DFT results

According to r²SCAN+rVV10//rev-vdW-DF2, AlO* → Al* + O* on W(110) (remark: this method puts whole depositions too far uphill) has a ΔE of reaction with adsorbates at infinite separation of -0.52 eV.

At the HSE06-D3(BJ)//r²SCAN+rVV10 with a ωB97M-V cluster correction level, the etch step (*Ge)(*GeH)(*Si)SiH + HCl(g) → (*GeH)(*Si)SiHCl + *GeH (HCl breaking the Si-Ge back bond) on Si0.5Ge0.5(100)-2×1 with one H saturating the dangling bond of each dimer atom (initial coordination shell of Si: H at 1.49 Å, Si at 2.36 Å, two Ge at 2.40 and 2.45 Å, rupture of the 2.40 Å bond, supercell area 1.22 nm²) (remark: r2SCAN+rVV10 missed its lab check on barriers; a lower path may exist; one random arrangement of the alloy) shows a reaction barrier measured from the adsorbed initial state of 1.56 eV, a TS energy relative to isolated reactants of 1.35 eV, a back-reaction barrier of 1.47 eV and an overall E_a (max. rise from any state to a later state) of 1.56 eV.

At the transition-state theory on rev-vdW-DF2//r²SCAN+rVV10 level, the etch step SF6(g) → 2 F (each on 2 Hf) + SF4 (on 1 O) (SF6 breaking its S-F bond) on m-HfO2(001), clean surface (1.06 nm² supercell) (remark: not checked against measurements; the surface is metastable, as it has a lower form) shows a log10 of the reaction rate per free site (s⁻¹) from the gas at 1 Torr and 25 °C of -6.9, a log10 of the reaction rate per free site (s⁻¹) from the gas at 1 Torr and 250 °C of -2.4, a log10 of the reaction rate per free site (s⁻¹) from the gas at 1 Torr and 600 °C of 0.2, a log10 k_ads→TS (s⁻¹) at 25 °C, adsorbed state as reactant of 0.5 and a log10 k_ads→TS (s⁻¹) at 250 °C, adsorbed state as reactant of 6.2.

At the RPBE//r²SCAN+rVV10 level, the reaction Cl(surface) + 1/2 F2(g) → F(surface) + 1/2 Cl2(g) on Si(111), Cl-capped at every top Si atom, with F in place of 5.2 Cl per nm² (1.15 nm² supercell) (remark: r2SCAN+rVV10 missed its lab check on metals) shows an average ΔE of reaction over the coverage range from zero to the present coverage of -2.09 eV.

According to transition-state theory on rev-vdW-DF2//r²SCAN+rVV10, acetylacetone (enol) adsorbed on Cu2O(100) with 5.6 bridging OH per nm² (a model of copper's native oxide) (1.43 nm² cell) (remark: not checked against measurements) has an Arrhenius activation energy E_a,des for desorption of the intact molecule, T = 250 °C of 0.65 eV, a log10 k_des (k_des in s⁻¹) for desorption of the intact molecule at 150 °C of 10.0, a log10 k_des (k_des in s⁻¹) for desorption of the intact molecule at 250 °C of 11.5 and a log10 k_des (k_des in s⁻¹) for desorption of the intact molecule at 350 °C of 12.5.

According to HSE, cerium on the silicon site (Ce_Si) in orthorhombic Si2ON2 (Cmc21) has a shortest Ce–O bond length, q = -3 of 2.18 Å and an off-centre displacement of the Ce atom at charge -3 of 0.80 Å.

At the harmonic transition-state theory on r²SCAN+rVV10//rev-vdW-DF2 level, the reaction cyclo[CH2CH2CH2CHCH]* → cyclo[CH2CH2CHCHCH]* + H* on Ru(0001) (remark: the same calculation in rev-vdW-DF2 missed its lab check on barriers) shows a decadic logarithm of the forward rate coefficient in s⁻¹ at 200 °C of 11.8, a decadic logarithm of the forward rate coefficient in s⁻¹ at 300 °C of 12.0, a decadic logarithm of the forward rate coefficient in s⁻¹ at 400 °C of 12.2, a log₁₀(k_−1/s⁻¹), reverse step, per site with θ = 1 for each reacting adsorbate, T = 300 °C of 7.1 and a log₁₀ of the surface reaction probability per collision from the gas phase at 300 °C of 0.0.

At the r²SCAN on r²SCAN+rVV10 geometries level, a C atom (bonded to H and 2 C; one of 3 alike) of gaseous tris(acetylacetonato)rhodium (Rh(acac)3) (isolated molecule) shows an initial-state Bader charge of C (no core hole) of 0.04 e and a final-state partial charge on C from Bader analysis, including the charge of the core hole of -1.26 e.